[rev-vdW-DF2] GaBNAs (P-6m2, #187): K0 = 69 GPa